Calculated properties

crystal  symmetry  case  functional  remark  result
LiFeHfTiO6  R3  -  HSE06 hybrid DFT  -  unit-cell edge length a 5.170 angstrom; c-axis lattice parameter 13.84 angstrom; crystallographic density Dx 5.989 g/cm^3; average nearest-neighbour interatomic distance 1.941 angstrom
Ca₆Al₂O  Fm3̄m, #225  -  HSE06 hybrid DFT  -  enthalpy of formation -0.72 eV atom⁻¹
ordered inverse spinel dizinc titanate  -  +0.75% biaxial strain in the (001) plane  GGA-PBEsol  -  elastic strain energy 0.606 meV atom⁻¹; mean in-plane normal stress in the tension-positive convention 1.359 GPa
CsTaH₆  R3̄, #148  -  PET-MAD-S 1.6 (machine-learned potential)  doubtful  elastic constant C44 16.69 GPa; Voigt-Reuss-Hill Poisson ratio ν_VRH 0.078; longitudinal sound velocity vl (polycrystalline) 2.939 km s⁻¹; S-wave velocity of the polycrystalline material 1.989 km s⁻¹; Debye temperature from elastic constants 216.9 K